{"compound": "*SiCl₂I₂ → *SiClI₂ + *Cl on NiSi₂(111) (Si-terminated)", "method": "optB88-vdW//rev-vdW-DF2", "remark": "the same calculation in rev-vdW-DF2 missed its lab check; a lower path, on which other bonds change too, may exist", "transition-state energy relative to the adsorbed reactant [eV]": 0.77, "ETS − E(gas-phase reactant) [eV]": 0.04}
{"compound": "CH₂NH(ads) → CH₂(ads) + NH(ads) on mixed-terminated (Al/Ir) IrAl(110)", "method": "RPBE//rev-vdW-DF2", "transition-state energy relative to the adsorbed reactant [eV]": 1.02, "ETS − E(gas-phase reactant) [eV]": 0.18}
{"compound": "the reaction CH3CCCCH3* → CH3CC* + CH3C* on Al-terminated RuAl(100)", "method": "r²SCAN+rVV10//rev-vdW-DF2", "remark": "the same calculation in rev-vdW-DF2 missed its lab check; the saddle has no imaginary mode on a rigid slab", "transition-state energy relative to the adsorbed reactant [eV]": 1.24}
{"compound": "reaction Ru(C6H6)(tmm)* → Ru(CH2C(CH)CH2)(C6H6)* + H* on Ru(0001)", "system": "tmm: trimethylenemethane", "method": "rev-vdW-DF2", "remark": "this method missed its lab check", "transition-state energy relative to the adsorbed reactant [eV]": 0.62, "ETS − E(gas-phase reactant) [eV]": -1.12}
{"compound": "C₂H₄* dissociation to CH₂CH* + H* on O/Mo(110) with 8.0 O atoms/nm²", "system": "simulation cell of 1.12 nm² in the surface plane", "method": "optB88-vdW//rev-vdW-DF2", "remark": "the same calculation in rev-vdW-DF2 missed its lab check on clean surfaces' barriers; the layer rearranges into a higher form than its reference, and a lower one may exist", "transition-state energy relative to the adsorbed reactant [eV]": 0.83, "reverse reaction barrier with respect to separately adsorbed products [eV]": 0.63, "difference in gas-referenced transition-state energy between the covered and clean surfaces (covered − clean) [eV]": 0.85}
{"compound": "ligand dissociation step Al(L)Cl* → AlCl* + L* (L = N,N'-dimethylacetamidinate) on the Al/Co-terminated CoAl(110) slab", "system": "Me-amd: N,N'-dimethylacetamidinate", "method": "rev-vdW-DF2", "remark": "this method missed its lab check", "transition-state energy relative to the adsorbed reactant [eV]": 0.19}
{"compound": "O-transfer step from adsorbed CCHCH(O)CHC to the Ir(111) surface, CCHCH(O)CHC* → CCHCHCHC* + O*", "method": "r²SCAN+rVV10//rev-vdW-DF2", "remark": "the same calculation in rev-vdW-DF2 missed its lab check", "transition-state energy relative to the adsorbed reactant [eV]": 0.68}
{"compound": "*CHOH → *COH + *H on CoSi₂(111) (Si-terminated)", "method": "optB88-vdW//rev-vdW-DF2", "remark": "the same calculation in rev-vdW-DF2 missed its lab check", "transition-state energy relative to the adsorbed reactant [eV]": 1.24}
{"compound": "SiH₂F* → SiHF* + H* on Ru/Si-terminated RuSi(110) with the CsCl structure", "method": "optB88-vdW//rev-vdW-DF2", "remark": "the same calculation in rev-vdW-DF2 missed its lab check", "transition-state energy relative to the adsorbed reactant [eV]": 0.57}
{"compound": "formation of atomic silicon and hexafluoroacetylacetonate from SiOC(CF₃)(CHC(CF₃)(O)) on Rh(211) (all species adsorbed)", "system": "hfac: hexafluoroacetylacetonate", "method": "r²SCAN+rVV10//rev-vdW-DF2", "remark": "the same calculation in rev-vdW-DF2 missed its lab check; the barrier may be too low, as DFT didn't follow the whole path; the slab's lower magnetic state isn't used", "transition-state energy relative to the adsorbed reactant [eV]": 1.19}
{"compound": "the reaction CH3NH2* → CH3NH* + H* on Si/Ti-terminated C54-TiSi2(131) (axes a < b < c)", "method": "r²SCAN+rVV10//rev-vdW-DF2", "remark": "the same calculation in rev-vdW-DF2 missed its lab check", "transition-state energy relative to the adsorbed reactant [eV]": 1.08, "ETS − E(gas-phase reactant) [eV]": -0.67}
{"compound": "reaction O2* → 2 O* on Ni-terminated δ-Ni2Si(100) (axes b < a < c)", "method": "rev-vdW-DF2", "remark": "this method missed its lab check; it probably has a faster way to split", "transition-state energy relative to the adsorbed reactant [eV]": 0.11, "ETS − E(gas-phase reactant) [eV]": -1.68}